First-principles data

Compound & Symmetry & Case & Functional & Workfunction [eV] \\
\hline
Pd2Se & Pnma & (111) surface & r2SCAN meta-GGA & 5.1 \\
Sm2CrNiSi4 & Pmmn & (101) surface & r2SCAN meta-GGA & 3.0 \\
Ni2Pd13 & P-1 & (2-10) surface & r2SCAN meta-GGA & 5.0 \\
ScIr3B & Pm-3m & (210) surface & r2SCAN meta-GGA & 4.5 \\